Q: What does HSE06 give for Hf₃TiC₂Si₂ (space group P3m1)?
A: The electronic density of states near the Fermi level (within about 0.2 eV) is 0.261 states/eV per atom.

Q: What does r2SCAN give for Ba₂O₅I (space group C2)?
A: The electronic density of states near the Fermi level (within about 0.2 eV) is 0.511 states/eV per atom.

Task: estimate the LDA result for Ti2C (space group Cmcm) (on the lattice of Ti2O).
Answer: electronic density of states near the Fermi level (within about 0.2 eV) 0.581 states/eV per atom

Task: estimate the HSE06 result for Ag₄Cu (space group Immm).
Answer: electronic density of states near the Fermi level (within about 0.2 eV) 0.222 states/eV per atom

Task: estimate the r2SCAN result for InAu₂Bi (space group Pm) (remark: doubtful: it relaxed to a cell whose proportions differ from the given one's by over 8%).
Answer: electronic density of states near the Fermi level (within about 0.2 eV) 0.376 states/eV per atom and average Fermi velocity 9.359 10⁵ m/s

Q: What does HSE06 give for CsCl-type RuSi (space group Pm3̄m) (-2.4% uniaxial strain parallel to [111])?
A: The electronic density of states near the Fermi level (within about 0.2 eV) is 0.123 states/eV per atom, the E(ε) − E(0) is 5.702 meV per atom and the uniaxial stress σ (positive in tension) is -6.100 GPa.

Q: What does PBEsol give for Pd₂In₃ (space group P3̄m1)?
A: The electronic density of states near the Fermi level (within about 0.2 eV) is 0.297 states/eV per atom.

Task: estimate the r2SCAN result for Zn₂InN (space group P6₃/mmc).
Answer: electronic density of states near the Fermi level (within about 0.2 eV) 0.352 states/eV per atom

Task: estimate the HSE06 result for VWNbRu (space group F-43m) (on the lattice of VWMoRu).
Answer: electronic density of states near the Fermi level (within about 0.2 eV) 0.227 states/eV per atom

Q: What does r²SCAN+D3(BJ) give for GaAlTe3 (space group R32)?
A: The electronic density of states near the Fermi level (within about 0.2 eV) is 0.095 states/eV per atom.

Task: estimate the vdW-DF3-opt2 result for VCr₃B₂ (space group Fmm2) (-0.8% uniaxial strain parallel to [001]).
Answer: electronic density of states near the Fermi level (within about 0.2 eV) 0.815 states/eV per atom, E(ε) − E(0) 0.843 meV per atom and uniaxial stress σ (positive in tension) -3.546 GPa

Task: estimate the r2SCAN result for NiPtAl2 (space group Fm-3m) (on the lattice of NiCuAl2).
Answer: electronic density of states near the Fermi level (within about 0.2 eV) 0.351 states/eV per atom, average Fermi velocity 8.524 10⁵ m/s, maximum local spin moment 0.000 Bohr magnetons, isotropically averaged Drude plasma energy 7.702 eV and directionally averaged resistivity–mean free path product 7.575 10⁻¹⁶ Ω m²